DFT results

Task: estimate the r²SCAN result for Ta₃In [Cmmm, No. 65].
Answer: electronic DOS in a window of about ±0.2 eV centered on the Fermi energy 0.832 states/eV per atom, average electron speed at the Fermi level 4.244 10⁵ m/s, ħω_p (directional average) 5.200 eV, directionally averaged resistivity–mean free path product 9.722 10⁻¹⁶ Ω m² and total-energy difference E − E_P4/mmm 48.20 meV/atom

Q: What does MS-PBEl give for CoNiCuAl₃ [P3m1, No. 156] (+1.6% (112̄0) biaxial strain)?
A: The electronic DOS in a window of about ±0.2 eV centered on the Fermi energy is 0.408 states/eV per atom.

Q: What does LDA give for HfSnS₂Te₂ [P3m1, No. 156] (+3% uniaxial strain parallel to [112̄0])?
A: The electronic DOS in a window of about ±0.2 eV centered on the Fermi energy is 0.228 states/eV per atom.

Q: What does LDA give for Sr₂AgAuNi₂Si₄ [C222, No. 21]?
A: The electronic DOS in a window of about ±0.2 eV centered on the Fermi energy is 0.555 states/eV per atom.

Q: What does r²SCAN give for PbCdSnTe₃ [P3m1, No. 156]?
A: The electronic DOS in a window of about ±0.2 eV centered on the Fermi energy is 0.024 states/eV per atom.

Task: estimate the r2SCAN+rVV10 result for Zr₃O [P6₃22, No. 182].
Answer: electronic DOS in a window of about ±0.2 eV centered on the Fermi energy 0.626 states/eV per atom

Q: What does HSE give for Ti₆O [P3̄1m, No. 162] (+2% uniaxial strain parallel to [112̄0])?
A: The electronic DOS in a window of about ±0.2 eV centered on the Fermi energy is 0.462 states/eV per atom, the strain energy Es is 3.778 meV/atom and the stress along the uniaxial loading direction (positive for tension) is 4.005 GPa.

Task: estimate the AM05 result for VCu [Cmmm, No. 65].
Answer: electronic DOS in a window of about ±0.2 eV centered on the Fermi energy 1.097 states/eV per atom and average electron speed at the Fermi level 2.716 10⁵ m/s